Within DFT (r2SCAN), a suspended (100)-oriented film, 1.28 nm in thickness, of nickel monosilicide [Pnma, no. 62] (20 atomic layers, both faces Si-terminated and cut 0.87 Å above the next Ni layer, with 5.4 N atoms/nm² adsorbed in an ordered layer on the top face) (remark: partly reconstructed from the ideal cut; magnetic here, unlike the bulk, perhaps spuriously) is found to have a relaxed interlayer spacing (layers 1 and 2 from the top) of 1.340 Å, a relaxed interlayer spacing (layers 2 and 3 from the top) of 0.196 Å and a relaxed interlayer spacing (layers 3 and 4 from the top) of 0.850 Å.
Within r2SCAN+rVV10, the reaction Hf* + 4 F* + 3 HCOOH(g) → HfF(HCOO)3(g) + 3 HF(g) at the added Hf atom (originally bonded to 6 F) on HfF₄(100) surface with one added formula unit of HfF₄ (1.52 nm² cell) (remark: this method missed its lab check on which materials etch) is found to have an overall reaction energy per atom removed of 2.49 eV.
the gas-phase protolysis WO2Cl2 + (CH3)3CNH2 → WO2((CH3)3CNH)Cl + HCl was studied in transition-state theory with Eckart tunneling on PBE0-D3(BJ)//ωB97X-D3(BJ) (remark: the same calculation in ωB97M-V missed its lab check on rates), where its log10 of the rate constant in cm³ molecule⁻¹ s⁻¹ (100 °C, high-pressure limit) equals -19.1, its log10 of the rate constant in cm³ molecule⁻¹ s⁻¹ (200 °C, high-pressure limit) equals -18.3, its log10 of the rate constant in cm³ molecule⁻¹ s⁻¹ (300 °C, high-pressure limit) equals -17.8 and its log10 of the rate constant in cm³ molecule⁻¹ s⁻¹ (400 °C, high-pressure limit) equals -17.5.
Within optB88-vdW on rev-vdW-DF2 geometries, an ordered monolayer of the thiol C6H5F9S (R-SH → RS* + ½ H2, R = 1H,1H,2H,2H-perfluorohexyl) on bare Ru(0001) (3.17 molecules per nm², 2 per cell) (remark: this kind of calculation missed its lab check; such changes were mostly too negative; noisy by about 0.05 eV) is found to have a change in work function on coating of -0.11 eV.